Simulation summary

At the r2SCAN level, an O atom (bonded to 1 In, 2 Ga and 1 Zn; 3.65 Å from the defect) at interstitial H (charge +1; as a hydroxyl; nearest metals Ga at 2.3 Å, Ga at 2.7 Å, Zn at 2.7 Å, In at 2.8 Å and Zn at 3.0 Å) in amorphous InGaZnO$_{4}$ generated with a cooling rate of 270 K/ps (remark: such values missed their lab check; a learned potential made the glass) shows a nuclear quadrupole coupling constant C_Q of ¹⁷O of 3.35 MHz and an asymmetry η$_{Q}$ of the quadrupole coupling tensor of 0.77.